Simulation summary

- amorphous SiO2 with a methylated surface, used as a model of SiOCH, having 2.8 Si-CH3 and 1.4 OH per square nanometer, reaction Ru(dmbd)(CO)3 → Ru(dmbd)(CO)2* + CO (Ru(dmbd)(CO)3 = tricarbonyl(2,3-dimethylbutadiene)ruthenium) at a full inhibitor layer of (dimethylamino)trimethylsilane (bound by SiMe3(NMe2) + H* → SiC3H9* + C2H7N; 0.7 per nm²), lateral cell area 1.45 nm², under 10 Pa of gas: transition-state theory on r2SCAN+rVV10 (remark: not checked against measurements; a product has no bond to the surface, and might desorb; from a constrained structure, not a true saddle; one patch of a glass that a learned potential made; the slab may have a lower form; with estimated vibrations) log10 of the net rate per site in s⁻¹ at 150 °C, for this reaction in the absence of competing ones -17.5, log10 of the net rate per site in s⁻¹ at 250 °C, for this reaction in the absence of competing ones -14.5, log10 of the net rate per site in s⁻¹ at 350 °C, for this reaction in the absence of competing ones -12.4
- amorphous HfO2 slab (OH density 6.7 nm⁻²) after MoOCl4 → MoOCl3(ads) + Cl(ads), reaction MoOCl3* + H2 → MoHOCl2* + HCl, lateral cell area 1.19 nm², under 10 Pa of gas: transition-state theory on rev-vdW-DF2//r2SCAN+rVV10 (remark: not checked against measurements; a lower path may exist; one patch of a glass that a learned potential made; other bonds change too; the precursor's own reaction is doubtful; the reference surface relaxed to a lower form) log10 of the net rate per site in s⁻¹ at 150 °C, for this reaction in the absence of competing ones -12.0, log10 of the net rate per site in s⁻¹ at 250 °C, for this reaction in the absence of competing ones -9.2, log10 of the net rate per site in s⁻¹ at 350 °C, for this reaction in the absence of competing ones -7.4, log10 of the net rate per site in s⁻¹ at 450 °C, for this reaction in the absence of competing ones -6.0
- bare W(110), reaction HfCl4 → HfCl3* + Cl* at a full inhibitor layer of acetic acid (bound by AcOH → C2H3O2* + ½ H2; 7.4 per nm²), less one molecule per cell,, 1.48 nm² cell, gas at 10 Pa: transition-state theory on r2SCAN+rVV10 (remark: not checked against measurements; the inhibitors move aside, over an unknown barrier; the product can fall back, so it assumes a further step that takes 1 s; with estimated vibrations) log10 of the net rate per site in s⁻¹ at 150 °C, for this reaction in the absence of competing ones -19.8, log10 of the net rate per site in s⁻¹ at 250 °C, for this reaction in the absence of competing ones -18.3, log10 of the net rate per site in s⁻¹ at 350 °C, for this reaction in the absence of competing ones -17.6
- clean (110) facet of Mo, reaction C4H7O* + H2 → butanal + H* at a full inhibitor layer of butanal (bound by butanal → C4H7O* + ½ H2; 5.9 per nm²), lateral cell area 1.54 nm², under 10 Pa of gas: transition-state theory on optB88-vdW//r2SCAN+rVV10 (remark: r2SCAN+rVV10 missed its lab check on layers' densities and losses; a lower path may exist; the loss may only thin the layer; the reference surface relaxed to a lower form; the saddle may be that of another motion) log10 of the net rate per site in s⁻¹ at 150 °C, for this reaction in the absence of competing ones -6.5, log10 of the net rate per site in s⁻¹ at 250 °C, for this reaction in the absence of competing ones -4.6, log10 of the net rate per site in s⁻¹ at 350 °C, for this reaction in the absence of competing ones -3.2, log10 of the net rate per site in s⁻¹ at 450 °C, for this reaction in the absence of competing ones -2.2
- bare Cu(111), reaction MoCp2H2 → MoH(C5H5)2* + H* (MoCp2H2 = bis(cyclopentadienyl)dihydridomolybdenum), 0.88 nm² cell, gas at 10 Pa: transition-state theory on optB88-vdW//r2SCAN+rVV10 (remark: r2SCAN+rVV10 missed its lab check on sticking probabilities; assumes that the H is carried off) log10 of the net rate per site in s⁻¹ at 150 °C, for this reaction in the absence of competing ones 4.2, log10 of the net rate per site in s⁻¹ at 250 °C, for this reaction in the absence of competing ones 4.2, log10 of the net rate per site in s⁻¹ at 350 °C, for this reaction in the absence of competing ones 4.1, log10 of the net rate per site in s⁻¹ at 450 °C, for this reaction in the absence of competing ones 3.8
- amorphous Al2O3 with 7.2 OH per nm², reaction C2F3O2* + H2 → CF3COOH + H* at a full inhibitor layer of CF3COOH (bound by CF3COOH + OH* → C2O2F3* + H2O; 3.6 per nm²), 1.11 nm² cell, gas at 10 Pa: transition-state theory on HSE06-D3(BJ)//r2SCAN+rVV10 (remark: r2SCAN+rVV10 missed its lab check on layers' densities and losses; one patch of a glass that a learned potential made; the loss may only thin the layer; the slab has a lower form) log10 of the net rate per site in s⁻¹ at 150 °C, for this reaction in the absence of competing ones -19.9, log10 of the net rate per site in s⁻¹ at 250 °C, for this reaction in the absence of competing ones -15.6, log10 of the net rate per site in s⁻¹ at 350 °C, for this reaction in the absence of competing ones -12.7, log10 of the net rate per site in s⁻¹ at 450 °C, for this reaction in the absence of competing ones -10.5
- clean (0001) facet of Ru, reaction Ru(EtCp)2 → C14H17Ru* + H* (by C-H scission; Ru(EtCp)2 = bis(ethylcyclopentadienyl)ruthenium) at a full inhibitor layer of 1,3-dimethylimidazol-2-ylidene (bound by IMe → C5H7N2* + ½ H2; 3.8 per nm²), lateral cell area 1.57 nm², under 10 Pa of gas: transition-state theory on optB88-vdW//r2SCAN+rVV10 (remark: not checked against measurements; a higher saddle may lie on the way; assumes that the H is carried off; with estimated vibrations) log10 of the net rate per site in s⁻¹ at 150 °C, for this reaction in the absence of competing ones -26.1, log10 of the net rate per site in s⁻¹ at 250 °C, for this reaction in the absence of competing ones -21.4, log10 of the net rate per site in s⁻¹ at 350 °C, for this reaction in the absence of competing ones -18.2
- bare TiN(100) slab, reaction MoOCl4 → MoOCl3* + Cl* at a full inhibitor layer of aniline (bound by aniline → C6H6N* + ½ H2; 4.5 per nm²), less one molecule per cell,, lateral cell area 1.78 nm², under 10 Pa of gas: transition-state theory on rev-vdW-DF2//r2SCAN+rVV10 (remark: not checked against measurements; the product can fall back, so it assumes a further step that takes 1 s; with estimated vibrations) log10 of the net rate per site in s⁻¹ at 250 °C, for this reaction in the absence of competing ones -5.7, log10 of the net rate per site in s⁻¹ at 400 °C, for this reaction in the absence of competing ones -4.4, log10 of the net rate per site in s⁻¹ at 550 °C, for this reaction in the absence of competing ones -3.4
- H-passivated Si(100)-2×1 with each dimer atom bonded to one H, reaction EtOH → OEt* + H* (by O-H scission, opening one of the surface's Si-Si bonds; EtOH = ethanol), lateral cell area 1.18 nm², under 10 Pa of gas: transition-state theory on r2SCAN+rVV10 (remark: this method missed its lab check on sticking probabilities) log10 of the net rate per site in s⁻¹ at 150 °C, for this reaction in the absence of competing ones -9.7, log10 of the net rate per site in s⁻¹ at 250 °C, for this reaction in the absence of competing ones -7.8, log10 of the net rate per site in s⁻¹ at 350 °C, for this reaction in the absence of competing ones -6.4, log10 of the net rate per site in s⁻¹ at 450 °C, for this reaction in the absence of competing ones -5.9
- β-Si3N4(0001) slab carrying 6.0 OH and 6.0 NH surface groups per nm², reaction O-H* + Hf(NO3)4 → O-Hf(NO3)3* + HNO3, lateral cell area 1.50 nm², under 10 Pa of gas: transition-state theory on ωB97M-V//r2SCAN+rVV10 (remark: r2SCAN+rVV10 missed its lab check on sticking probabilities; includes a surface proton's move; the slab has a lower form) log10 of the net rate per site in s⁻¹ at 150 °C, for this reaction in the absence of competing ones -2.9, log10 of the net rate per site in s⁻¹ at 250 °C, for this reaction in the absence of competing ones 1.1, log10 of the net rate per site in s⁻¹ at 350 °C, for this reaction in the absence of competing ones 2.9, log10 of the net rate per site in s⁻¹ at 450 °C, for this reaction in the absence of competing ones 2.4
- non-crystalline Ta2O5 with 4.7 surface OH groups per square nanometer, reaction O-[C4H12NSi]* + HfCl4 → O-HfCl3* + [C4H12NSi]Cl at a full inhibitor layer of bis(dimethylamino)dimethylsilane (bound by SiMe2(NMe2)2 + H* → SiC4H12N* + C2H7N; 3.1 per nm²), lateral cell area 1.27 nm², under 10 Pa of gas: transition-state theory on rev-vdW-DF2//r2SCAN+rVV10 (remark: not checked against measurements; one patch of a glass that a learned potential made; the slab has a lower form; with estimated vibrations) log10 of the net rate per site in s⁻¹ at 150 °C, for this reaction in the absence of competing ones -19.9, log10 of the net rate per site in s⁻¹ at 250 °C, for this reaction in the absence of competing ones -16.4, log10 of the net rate per site in s⁻¹ at 350 °C, for this reaction in the absence of competing ones -14.1
- OH-covered Cu2O(100) (5.6 bridging OH per nm²), a model for native Cu oxide, reaction [C4H9S]* + Ru(EtCp)2 → EtCp* + [C4H9S]Ru(EtCp) (Ru(EtCp)2 = bis(ethylcyclopentadienyl)ruthenium) at a full inhibitor layer of butanethiol (bound by BuSH + OH* → C4H9S* + H2O; 5.6 per nm²), less one molecule per cell,, lateral cell area 1.43 nm², under 10 Pa of gas: transition-state theory on r2SCAN+rVV10 (remark: not checked against measurements; a structure isn't fully relaxed; a surface atom is drawn up, over an unknown barrier; from a constrained structure, not a true saddle; the final products' energy is unknown; with estimated vibrations) log10 of the net rate per site in s⁻¹ at 150 °C, for this reaction in the absence of competing ones -51.2, log10 of the net rate per site in s⁻¹ at 250 °C, for this reaction in the absence of competing ones -41.5, log10 of the net rate per site in s⁻¹ at 350 °C, for this reaction in the absence of competing ones -34.9
- bare C54-phase TiSi2(001), reaction C4H10O3P* → C4H10O2P* + O* at a full inhibitor layer of butylphosphonic acid (bound by BuPO3H2 → PC4H10O3* + H*; 3.8 per nm²), cell footprint 1.57 nm²: transition-state theory on rev-vdW-DF2//r2SCAN+rVV10 (remark: r2SCAN+rVV10 missed its lab check on layers' densities and losses; a higher saddle may lie on the way; faster ways of decomposing weren't searched; the product can fall back, so it assumes a further step that takes 1 s; the products may lie far above their lowest places; the slab has a lower form) log10 of the net rate per site in s⁻¹ at 150 °C, for this reaction in the absence of competing ones -4.1, log10 of the net rate per site in s⁻¹ at 250 °C, for this reaction in the absence of competing ones -2.4, log10 of the net rate per site in s⁻¹ at 350 °C, for this reaction in the absence of competing ones -2.0, log10 of the net rate per site in s⁻¹ at 450 °C, for this reaction in the absence of competing ones -1.7
- hydroxylated monoclinic ZrO2(-111), with 4.5 bridging OH per nm², reaction [C6H6N]* + Ru(EtCp)2 → EtCp* + [C6H6N]Ru(EtCp)* (Ru(EtCp)2 = bis(ethylcyclopentadienyl)ruthenium) at a full inhibitor layer of aniline (bound by aniline + OH* → C6H6N* + H2O; 2.3 per nm²), 1.33 nm² cell, gas at 10 Pa: transition-state theory on r2SCAN+rVV10 (remark: not checked against measurements; from a constrained structure, not a true saddle; the product can fall back, so it assumes a further step that takes 1 s; with estimated vibrations) log10 of the net rate per site in s⁻¹ at 150 °C, for this reaction in the absence of competing ones -26.0, log10 of the net rate per site in s⁻¹ at 250 °C, for this reaction in the absence of competing ones -23.9, log10 of the net rate per site in s⁻¹ at 350 °C, for this reaction in the absence of competing ones -22.4